First-principles data

PBEsol run on SrPb2S3 in P-3m1, trigonal finished: lowest zone-center optical phonon frequency (negative if imaginary) = 45.97 cm^-1
r2SCAN run on B6Si in R-3m finished: ρ_calc = 2.361 g/cm3, mean distance to the closest neighbouring atom = 1.785 angstrom, unit-cell edge length a = 6.171 angstrom, length of lattice vector c = 11.90 angstrom, avg. NN distance at the Si site (3 neighbors) = 1.951 angstrom [measured: B6Si (phase not stated): density 2.43 g/cm³]